Task: estimate the HSE06 result for H added to a threefold-coordinated C atom (bonded to three Si) near the interface of SiO₂ with the polar surfaces of 4H-SiC (0.9 Å deep in 4H-SiC, interface 2, C-face (000-1) 4H-SiC/SiO₂) (remark: one site in one model; a lower structure may be missing; this method missed its lab check).
Answer: binding energy (positive if bound) relative to interstitial H 7.0 Å into the 4H-SiC (Fermi level at the VBM of 4H-SiC) 2.78 eV, binding energy (positive if bound) relative to interstitial H 7.0 Å into the 4H-SiC (Fermi level at mid-gap of 4H-SiC) 4.35 eV and binding energy (positive if bound) relative to interstitial H 7.0 Å into the 4H-SiC (Fermi level at the CBM of 4H-SiC) 1.94 eV